Q: What does r²SCAN+rVV10 give for a surface O atom (bonded to 3 Al, and to Hf of the adsorbate; 1.7 Å below the adsorbate-free surface's top heavy atom) beside intact adsorbed HfI4 on amorphous Al2O3 with 7.2 OH groups/nm² (coverage 0.90 per nm²) (remark: one small patch, and a learned potential made the glass; the surface is metastable, as it has a lower form; a bond of the surface opens)?
A: The shortest O–Al bond length is 1.86 Å, the O-Al bond length (max) is 2.01 Å and the r(O_surf–Hf_ads) is 2.32 Å.